DFT results

Q: What does r²SCAN+rVV10 give for a surface As atom (bonded to Ga and In, and to N of the adsorbate; 1.2 Å above the adsorbate-free surface's top heavy atom) beside reacted NF3 (split into F2N (on As) and F (on Ga and In)) on clean (110)-oriented In$_{0.5}$Ga$_{0.5}$As surface (at a coverage of 0.69/nm²) (remark: the alloy is an ordered stand-in; other products may be lower)?
A: The bonded As–Ga distance is 2.45 Å, the bonded As–In distance is 2.68 Å and the interatomic distance of the As-N bond (substrate to adsorbate) is 2.01 Å.